1. gaseous TMCTS, name: 2,4,6,8-tetramethylcyclotetrasiloxane: G0W0@ωB97X-D3(BJ)//ωB97X-D3(BJ) binding energy of occupied level 19 (counted from the highest, with levels of like energy grouped) 19.5 eV
2. gaseous TaCl5(thf), name: pentachloro(tetrahydrofuran)tantalum: G0W0@ωB97X-D3(BJ)//ωB97X-D3(BJ) (remark: not checked against measurements) binding energy of occupied level 19 (counted from the highest, with levels of like energy grouped) 18.4 eV, binding energy of occupied level 20 (counted from the highest, with levels of like energy grouped) 20.9 eV, binding energy of occupied level 21 (counted from the highest, with levels of like energy grouped) 20.9 eV, binding energy of occupied level 22 (counted from the highest, with levels of like energy grouped) 24.4 eV, binding energy of occupied level 23 (counted from the highest, with levels of like energy grouped) 24.5 eV, binding energy of occupied level 24 (counted from the highest, with levels of like energy grouped) 24.6 eV
3. gaseous Ir(acac)2, name: bis(acetylacetonato)iridium: G0W0@ωB97X-D3(BJ)//ωB97X-D3(BJ) (remark: not checked against measurements) binding energy of occupied level 19 (counted from the highest, with levels of like energy grouped) 14.3 eV, binding energy of occupied level 20 (counted from the highest, with levels of like energy grouped) 14.4 eV, binding energy of occupied level 21 (counted from the highest, with levels of like energy grouped) 14.7 eV, binding energy of occupied level 22 (counted from the highest, with levels of like energy grouped) 15.0 eV, binding energy of occupied level 23 (counted from the highest, with levels of like energy grouped) 15.2 eV, binding energy of occupied level 24 (counted from the highest, with levels of like energy grouped) 16.2 eV
4. gaseous c-C4F7, name: heptafluorocyclobutyl radical: G0W0@ωB97X-D3(BJ)//ωB97X-D3(BJ) (remark: not checked against measurements) binding energy of occupied level 19 (counted from the highest, with levels of like energy grouped) 29.0 eV, binding energy of occupied level 20 (counted from the highest, with levels of like energy grouped) 38.6 eV, binding energy of occupied level 21 (counted from the highest, with levels of like energy grouped) 40.3 eV, binding energy of occupied level 22 (counted from the highest, with levels of like energy grouped) 40.9 eV
5. gaseous AlMe(acac), name: (acetylacetonato)(methyl)aluminium: G0W0@ωB97X-D3(BJ)//ωB97X-D3(BJ) (remark: not checked against measurements) binding energy of occupied level 19 (counted from the highest, with levels of like energy grouped) 20.0 eV, binding energy of occupied level 20 (counted from the highest, with levels of like energy grouped) 21.2 eV, binding energy of occupied level 21 (counted from the highest, with levels of like energy grouped) 23.2 eV, binding energy of occupied level 22 (counted from the highest, with levels of like energy grouped) 24.5 eV, binding energy of occupied level 23 (counted from the highest, with levels of like energy grouped) 25.3 eV, binding energy of occupied level 24 (counted from the highest, with levels of like energy grouped) 32.3 eV
6. gaseous Ru(allyl)Br, name: (allyl)bromoruthenium: G0W0@ωB97X-D3(BJ)//ωB97X-D3(BJ) (remark: not checked against measurements) binding energy of occupied level 19 (counted from the highest, with levels of like energy grouped) 19.6 eV, binding energy of occupied level 20 (counted from the highest, with levels of like energy grouped) 22.4 eV, binding energy of occupied level 21 (counted from the highest, with levels of like energy grouped) 22.6 eV, binding energy of occupied level 22 (counted from the highest, with levels of like energy grouped) 26.1 eV
7. gaseous FeCpEt(CO), name: carbonyl(cyclopentadienyl)(ethyl)iron: G0W0@ωB97X-D3(BJ)//ωB97X-D3(BJ) (remark: not checked against measurements; a ground state's spin is unsure) binding energy of occupied level 19 (counted from the highest, with levels of like energy grouped) 18.3 eV, binding energy of occupied level 20 (counted from the highest, with levels of like energy grouped) 19.8 eV, binding energy of occupied level 21 (counted from the highest, with levels of like energy grouped) 22.7 eV, binding energy of occupied level 22 (counted from the highest, with levels of like energy grouped) 24.2 eV, binding energy of occupied level 23 (counted from the highest, with levels of like energy grouped) 27.2 eV, binding energy of occupied level 24 (counted from the highest, with levels of like energy grouped) 33.9 eV
8. gaseous MoBr2(CO), name: dibromo(carbonyl)molybdenum: G0W0@ωB97X-D3(BJ)//ωB97X-D3(BJ) (remark: not checked against measurements) binding energy of occupied level 19 (counted from the highest, with levels of like energy grouped) 36.5 eV